PBEsol+D3(BJ) gives a (110)-oriented film of indium monoantimonide (thickness ≈ 9 Å, As substituted for the outermost Sb) a calculated minimum direct energy gap of 0.626 eV.
revTPSS predicts that a (11-20) slab of BAlP2 [R3m] (3.5-Å-thick slab) has a calculated minimum direct energy gap of 1.725 eV.